Simulation summary

* ScCrO4 [I41/amd], (110) surface, ending in 2 O over ScCr: DFT (r2SCAN) direction-averaged surface stress (tensile positive) 1.1 N/m
* Na2Pd3O4 [Immm], (011) surface, ending in half a plane of Pd over O: DFT (r2SCAN) direction-averaged surface stress (tensile positive) 0.7 N/m
* Nd3Ni2Sn7 [Cmmm], (010) surface, ending in half a plane of NdSn over 2 Sn: DFT (r2SCAN) direction-averaged surface stress (tensile positive) 1.4 N/m
* (100) KSb4F13 surface [I-4, No. 82], outermost layer F, subsurface F, Sb and F: DFT (r2SCAN) direction-averaged surface stress (tensile positive) 0.0 N/m
* (100) WCoB surface [Pnma, No. 62], outermost layer B, subsurface Co: DFT (r2SCAN) direction-averaged surface stress (tensile positive) 4.2 N/m
* (101) Sr2As surface [I4/mmm, No. 139], outermost layer a half-occupied layer of Sr, subsurface Sr and As: r2SCAN+rVV10 direction-averaged surface stress (tensile positive) 1.0 N/m
* (011) La2Ni2Zn surface [Immm, No. 71], outermost layer La, subsurface Ni: DFT (r2SCAN) direction-averaged surface stress (tensile positive) 1.0 N/m
* (10-11) Co2Ir3 surface [R-3m, No. 166], outermost layer a half-occupied layer of Ir, subsurface Ir and Co: DFT (r2SCAN) direction-averaged surface stress (tensile positive) 1.9 N/m
* (010) YTa6C3S6 surface [C2/m, No. 12], outermost layer Ta2CS2, subsurface YTa2CS2: DFT (r2SCAN) direction-averaged surface stress (tensile positive) 2.3 N/m
* (010) α-Bi2O3 surface [P2_1/c, No. 14], outermost layer O, subsurface Bi: DFT (r2SCAN) direction-averaged surface stress (tensile positive) 0.5 N/m
* (021) Ca2LaRh surface [Cmcm, No. 63], outermost layer La, subsurface Rh: DFT (r2SCAN) direction-averaged surface stress (tensile positive) 0.5 N/m
* (100) sillenite Bi12GeO20 surface, outermost layer a half-occupied layer of O, subsurface 2 O: DFT (r2SCAN) direction-averaged surface stress (tensile positive) -0.4 N/m
* (001) La6Ir2Te3Se surface [C2/m, No. 12], outermost layer a half-occupied layer of Se, subsurface La: r2SCAN+rVV10 direction-averaged surface stress (tensile positive) 0.3 N/m
* (110) CoSn2O5 surface [Cmcm, No. 63], outermost layer 2 O, subsurface O: r2SCAN+U direction-averaged surface stress (tensile positive) 1.1 N/m
* ZrVAl [Imma], (001) surface, ending in half a plane of V over Zr: DFT (r2SCAN) direction-averaged surface stress (tensile positive) 1.0 N/m
* (010) Sn(SCN)F surface [Pnma, No. 62], outermost layer Sn(SCN)F, subsurface Sn(SCN)F: r2SCAN+rVV10 direction-averaged surface stress (tensile positive) 0.0 N/m
* (101) Ga2Te5 surface [I4/m, No. 87], outermost layer Te, subsurface Ga: r2SCAN+rVV10 direction-averaged surface stress (tensile positive) -0.1 N/m
* (101) Ni5Sb2 surface [C2/m, No. 12], outermost layer Ni5Sb2, subsurface Ni5Sb2: DFT (r2SCAN) direction-averaged surface stress (tensile positive) 2.5 N/m
* Pb(AsF6)F [P-1], (-131) surface, ending in half a plane of F over half a plane of As2F10, 2 F, Pb, Pb, half a plane of F and As2F10: r2SCAN+rVV10 direction-averaged surface stress (tensile positive) 0.3 N/m
* (001) GeV4Se8 surface [I-4m2, No. 119], outermost layer 4 Se, subsurface 2 V: DFT (r2SCAN) direction-averaged surface stress (tensile positive) 0.9 N/m
* ThAu2 [P6/mmm], (0001) surface, ending in half a plane of Au over Th: DFT (r2SCAN) direction-averaged surface stress (tensile positive) 1.0 N/m
* Cr5Si3 [I4/mcm], (110) surface, ending in half a plane of Si over 2 Cr: DFT (r2SCAN) direction-averaged surface stress (tensile positive) 1.8 N/m
* (110) BaCuO2 surface [Cmcm, No. 63], outermost layer Ba, subsurface O: DFT (r2SCAN) direction-averaged surface stress (tensile positive) 1.2 N/m
* AgAl5Se8 [P-42m], (100) surface, ending in half a plane of AgAl2 over 2 Se: r2SCAN+rVV10 direction-averaged surface stress (tensile positive) 0.1 N/m